crystal, system, functional, remark, binding energy (positive if bound) relative to interstitial H 5.3 Å into the amorphous SiO2 (Fermi level at the VBM of Si) [eV], binding energy (positive if bound) relative to interstitial H 5.3 Å into the amorphous SiO2 (Fermi level at mid-gap of Si) [eV], binding energy (positive if bound) relative to interstitial H 5.3 Å into the amorphous SiO2 (Fermi level at the CBM of Si) [eV]
an N dangling bond (backed by two Si) with added H near the interface of nitrided SiO2 on Si(110), 0.2 Å into the Si from interface 2, r2SCAN, one site in one model; the defect moves or rebonds away from this site; a lower structure may be missing; the same calculation in HSE06 missed its lab check, 1.60, 2.32, 2.23